First-principles data

[HSE06] Co4Pt4Ni [I4/mmm], (100) surface, 7.9 Å film (remark: doubtful: the cells may be in different spin or electronic states, so their differences needn't come from the stated change): largest spin moment on one atom = 2.311 μB
[r²SCAN] Sc₂S₃ [C2/c], P_S defect (site 1 of 2), site fraction 1/30 (remark: doubtful: two programs disagree under PBEsol): largest spin moment on one atom = 0.531 μB